Computed values

- reaction Ti(CH3)2(Cp)* → Ti(CH3)2* + (Cp)* on Si-terminated C54-TiSi2(111): harmonic transition-state theory on optB88-vdW//rev-vdW-DF2 (remark: the same calculation in rev-vdW-DF2 missed its lab check on barriers; the path may rise further; only an estimate, as no saddle converged) log10 k_fwd (s⁻¹) at 200 °C 1.0, log10 k_fwd (s⁻¹) at 300 °C 3.0, log10 k_fwd (s⁻¹) at 400 °C 4.4
- amorphous SiO2 with 1.4 free OH per nm², etch step (*O)3SiF + HF(g) + H2O(g) → (*O)2SiF2 + *OH + H2O(g) (HF breaking the Si-O back bond, with H2O as the proton's relay), at the Si that starts bonded to F at 1.58, O at 1.62, O at 1.64 and O at 1.66 Å, whose 1.66 Å bond breaks, 1.45 nm² cell: rev-vdW-DF2//r2SCAN+rVV10 (remark: not checked against measurements; a lower adsorbed state, with the proton already passed, may exist; one patch of a glass that a learned potential made; one site of one small amorphous model; the surface is metastable, as it has a lower form) ΔE_ads of the co-adsorbed reactant pair (negative if favorable) -1.06 eV
- wurtzite GaN (space group P63mc, No. 186), Ti-for-Ga substitution (Ti_Ga), [defect] = 1×10²⁰ cm⁻³, q = +1, ignoring scattering from mobile carriers: r2SCAN + T-matrix and Boltzmann transport (remark: this method missed its lab check on dopants that give free carriers) mean phonon-defect scattering rate at 1 THz (mass perturbation only) 0.0044 ns⁻¹, mean phonon-defect scattering rate at 1.5 THz (mass perturbation only) 0.022 ns⁻¹, mean phonon-defect scattering rate at 2 THz (mass perturbation only) 0.073 ns⁻¹, mean phonon-defect scattering rate at 3 THz (mass perturbation only) 0.40 ns⁻¹, mean phonon-defect scattering rate at 4 THz (mass perturbation only) 1.8 ns⁻¹, mean phonon-defect scattering rate at 6 THz (mass perturbation only) 14 ns⁻¹
- InGaZnO4 (amorphous, low density, 5.53 g/cm³), In atom (neighbours O at 2.05, 2.08, 2.13, 2.20 and 2.26 Å; nearest metal Zn at 3.10 Å; 2.15 Å from the defect) at an O vacancy (charge +2; the missing O was bonded to 2 In, 1 Ga and 1 Zn; nearest metals Ga at 2.0 Å, Zn at 2.0 Å, In at 2.2 Å, In at 2.7 Å and In at 2.8 Å): HSE06 on r2SCAN geometries (remark: such values missed their lab check, which had only other elements; a learned potential made the glass) ¹¹⁵In quadrupolar coupling constant C_Q 290 MHz, quadrupolar asymmetry 0.78
- W (space group Im-3m, No. 229), randomly distributed N interstitials, defect-to-lattice-site ratio 6.0:100: DFT (PBEsol) shortest N–N distance 2.88 angstrom, shortest N–W distance 1.91 angstrom, shortest W–W distance 2.50 angstrom
- aqueous cleavage of the Si-H bond of SiH(SiH3)2-H (a cluster model of silicon) by HF with H3O⁺, direct reaction with 1 M pre-associated etchant without forming an adduct, 3 extra explicit solvent waters: ωB97M-V/SMD//B3LYP-D4 (remark: this method missed its lab check; the change with temperature is unreliable) largest free energy barrier at 80 °C measured from the reactants or any preceding minimum 111.3 kJ mol⁻¹, decadic logarithm of the Eyring–Polanyi rate per bond in s⁻¹ at 80 °C with the pre-formed etchant complex at 1 mol dm⁻³ -3.6
- amorphous In-Ga-Zn-O (In:Ga:Zn = 2:1:1), O atom (neighbours Ga at 1.83 Å (which has 4 O), Zn at 1.92 Å (4 O), In at 2.17 Å (5 O), In at 2.63 Å (6 O); 2.9 Å from the defect) at an O vacancy (charge +2; the missing O was bonded to 2 In and 1 Ga; nearest metals In at 2.3 Å, Ga at 2.4 Å, In at 2.4 Å, In at 2.7 Å and Ga at 3.5 Å): HSE06 on r2SCAN geometries (remark: such values missed their lab check; a learned potential made the glass; includes a lasting rearrangement of the glass) ¹⁷O quadrupole coupling C_Q (eQV_zz/h) 4.49 MHz, quadrupolar asymmetry 0.28
- inward diffusion of P at the Al-terminated γ-TiAl(110) surface, indices of the four-atom cell, 1.5 P atoms/nm², from its most stable site on the surface to that up to 2.15 Å deep: rev-vdW-DF2 + harmonic transition-state theory (remark: not checked against measurements; the saddle leads to a state with a displaced host atom) common logarithm of the first-order rate constant (s⁻¹) at 200 °C -8.7, common logarithm of the first-order rate constant (s⁻¹) at 300 °C -5.0, common logarithm of the first-order rate constant (s⁻¹) at 400 °C -2.4
- otherwise clean Si(001)-(2×1) with one subsurface P atom directly below the reaction site, reaction SiH2* → SiH* + H* (decomposition of an adsorbed fragment; the group's H moves to a surface Si atom that is two bonds from its site) bridging the two atoms of one dimer (Si and Si), surface supercell of 2.36 nm²: rev-vdW-DF2//r2SCAN+rVV10 (remark: not checked against measurements) energy of reaction -0.20 eV
- a 3-layer stack of WS2 in AbA CaC AbA stacking, sites lettered from the bottom, anions in capitals: rev-vdW-DF2 (remark: not checked against measurements) atom-averaged electrostatic potential of layer 2 minus that of layer 1 (counting from the bottom) 68.3 mV, atom-averaged electrostatic potential of layer 3 minus that of layer 2 (counting from the bottom) -68.3 mV
- Cu (space group Fm-3m, No. 225), substitutional Ar atom (Ar_Cu): RPBE + defect scattering theory dρ_0/dc (c → 0) 6.37 μΩ cm per at.%
- the gas-phase dissociation n-C3F7OCF=CF2 → CF2OCFCF2 + C2F5, parent molecule: perfluoro(propyl vinyl ether): B2GP-PLYP-D3(BJ)//ωB97X-D3(BJ) (remark: not checked against measurements) bond dissociation energy (BDE) at 0 K 3.75 eV
- C2H2* on Ir(111): optB88-vdW//rev-vdW-DF2 (remark: the same calculation in rev-vdW-DF2 missed its lab check) adsorption energy, with more negative values meaning stronger binding -2.89 eV, formation energy ΔEf with respect to gaseous CH4 and H2 1.54 eV
- a-In-Ga-O (cation ratio In:Ga = 2:1), O atom (bonded to 2 In and 2 Ga; 2.82 Å from the defect) at an O vacancy holding two H (charge 0; as two H on metals; the missing O was bonded to 3 In and 1 Ga; nearest metals Ga at 1.9 Å, In at 2.2 Å, In at 2.3 Å, In at 2.5 Å and In at 3.4 Å): LAK on r2SCAN geometries (remark: such values missed their lab check; a learned potential made the glass) ¹⁷O quadrupole coupling C_Q (eQV_zz/h) -2.27 MHz
- bare RuAl(110) surface, C atom (bonded to O and Co) of intact adsorbed Co(CO)3(NO), at a coverage of 1.00/nm²: r2SCAN on r2SCAN+rVV10 geometries (remark: at best metastable, as a reacted form is lower) ground-state Bader charge of C 1.03 e, final-state partial charge on C from Bader analysis, including the charge of the core hole 0.39 e, adsorbate's uptake of Bader electrons in response to core ionisation (overstates the charge transfer) 0.95
- CH4 on the Si-terminated tetragonal MoSi2(112) surface at an initial O coverage of 14.5 atoms/nm², A = 1.24 nm²: rev-vdW-DF2 (remark: the surface itself rearranges; the layer has a lower arrangement that the search missed; may include a further rebuilding of the surface) Bader net charge Q_ads 0.01 e, work-function difference between the surface with and without the adsorbate -0.09 eV, ω_max of the adsorbate (harmonic) 3059 cm^-1
- ZrAl3 (space group I4/mmm, No. 139), (001) face, outer planes as cut: Zr/Al/Al2/Al at depths of 0.0/0.1/2.3/4.4 Å, axes: 4.0 × 4.0 × 17.3 Å: RPBE//rev-vdW-DF2 (remark: not checked against measurements) WF 3.87 eV; vs measured: ZrAl3 (phase not stated): work function = 3.31 eV (1400 K, approximate)
- CO on the fully Si–H terminated Si(110) surface, adsorbed without dissociation, 0.80/nm²: r2SCAN+rVV10 shortest nonbonded C···H distance between adsorbate C and surface H 2.95 angstrom, maximum adsorption-induced C–O bond length change 0.000 angstrom
- an N vacancy near the interface of Si3N4 on the polar faces of Al0.25Ga0.75N, 5.3 Å into the amorphous Si3N4 from interface 2, the N face, (000-1), of Al0.25Ga0.75N against Si3N4, at a site bonded to 3 Si: TASK (remark: one site in one model; includes a wider rearrangement of the stack; not converged with the cell's size; the same calculation in HSE06 missed its lab check) +3/+1 trap level above the Al0.25Ga0.75N valence band edge 1.64 eV
- TeH(NCO)⁺ → H⁺ + Te(NCO) in the gas phase: ωB97M-V//ωB97X-D3(BJ) (remark: not checked against measurements) reaction energy for dissociation at 0 K 7.26 eV
- gaseous GeHI3, name: triiodogermane: B2GP-PLYP-D3(BJ)//ωB97X-D3(BJ) (remark: not checked against measurements) AIE (cation rearranges) 9.09 eV, adiabatic electron affinity 2.05 eV
- hydroxylated α-Al2O3 (0001) facet with bridge-bonded OH at a surface concentration of 15.3/nm², Hf atom (bonded to 4 O, and to O of the surface) of intact adsorbed Hf(OiPr)4, at a coverage of 0.73/nm²: r2SCAN on r2SCAN+rVV10 geometries ground-state Bader charge of Hf 2.60 e, final-state partial charge on Hf from Bader analysis, including the charge of the core hole 2.73 e, adsorbate's uptake of Bader electrons in response to core ionisation (overstates the charge transfer) 0.17
- splitting of a free IrFCl3 molecule into neutral IrFCl2 and Cl fragments: r2SCAN-D4//ωB97X-D3(BJ) (remark: not checked against measurements) bond dissociation energy (BDE) at 0 K 2.85 eV
- amorphous In-Ga oxide (In:Ga = 1:5), O atom (neighbours Ga at 1.89 Å (which has 5 O), Ga at 2.04 Å (6 O), Ga at 2.08 Å (5 O), In at 2.09 Å (5 O); 2.72 Å from the defect) at an O vacancy (charge +1; the missing O was bonded to 2 In and 2 Ga; nearest metals Ga at 2.1 Å, In at 2.2 Å, In at 2.2 Å, Ga at 2.6 Å and Ga at 3.1 Å): DFT (r2SCAN) (remark: a learned potential made the glass; this form is never the stable one in HSE06) l = 0 component of the spin population in the atom's PAW augmentation sphere 0.006 electrons, p contribution to the atom's net spin in its projector augmented-wave (PAW) sphere 0.052 electrons